[HSE06 hybrid DFT] TaTiNbW4Cr (Cm) (remark: doubtful: it includes the strain energy of another functional's geometry): enthalpy of mixing ΔH_mix from the R-3m end members TaNb2W4Cr and TaTi2W4Cr = -1.715 meV atom⁻¹